{"formula": "cubic W3Ni2N", "sg": "#213", "case": "oxygen-on-nitrogen substitution, 1 out of 4", "xc": "SCAN+rVV10", "D(E) averaged from about 0.4 eV below to about 0.4 eV above EF [states/eV per atom]": 0.491}
{"formula": "tetragonal Sn3AsTe2", "sg": "#139", "xc": "MACE-MPA-0 (machine-learned potential)", "remark": "without LO-TO splitting", "highest optical phonon frequency at Γ [cm-1]": 134}
{"formula": "hexagonal ZnMoN2 (11-20) surface", "sg": "#194", "case": "d_slab = 7.2 Å", "xc": "GGA-PBEsol", "work function [eV]": 3.93}
{"formula": "monoclinic TaZn2Al5", "sg": "#12", "case": "hafnium-on-tantalum substitution, 1 out of 4", "xc": "r²SCAN", "lattice parameter a [Å]": 5.594, "cell parameter along the b axis [Å]": 5.441, "c lattice constant [Å]": 8.607, "average distance from the dopant site to its 12 nearest neighbors [Å]": 2.849, "relative change in volume per atom [%]": 1.206}
{"formula": "trigonal TaCrN", "sg": "#157", "case": "carbon-on-nitrogen substitution (site 2 of 2), 1 out of 9", "xc": "HSE", "D(E) averaged from about 0.4 eV below to about 0.4 eV above EF [states/eV per atom]": 0.431}
{"formula": "tetragonal Rb2CdF4", "sg": "#139", "xc": "GGA-PBEsol", "incompressibility [GPa]": 41}
{"formula": "InBP2", "sg": "R3m", "case": "(11-20) surface, 7.3 Å film", "xc": "GGA-PBEsol", "ionisation energy [eV]": 5.10}
{"formula": "orthorhombic Ta3O7F (010) surface", "sg": "#65", "case": "d_slab = 16.0 Å", "xc": "SevenNet-l3i5+D3(BJ) (machine-learned potential)", "specific surface energy [J/m^2]": 1.39}